- HfZrO4 [Pc], Al on Hf's site next to La on Zr's site, polar orthorhombic phase, Hf and Zr in alternate (001) planes, charge -1, spin 1/2, about C1 symmetry, nucleus: Zr with 7 O at 2.06 to 2.28 Å, 2.14 Å from the atom with the most spin: DFT-HSE06 (remark: this charge is never the stable one; the isotropic part lacks core polarization) b(⁹¹Zr) (axial hf coupling, A∥ = a + 2b) -0.36 MHz
- monoclinic HfO2 [P21/c], W on Hf's site next to Zr on Hf's site, charge +1, spin 1/2, about C1 symmetry, nucleus: Zr with 7 O at 2.04 to 2.29 Å, part of the defect, 3.45 Å from the atom with the most spin: PBEsol on HSE06 geometries (remark: hardly checked against measurements for such a metal; the isotropic part lacks core polarization) b(⁹¹Zr) (axial hf coupling, A∥ = a + 2b) -0.21 MHz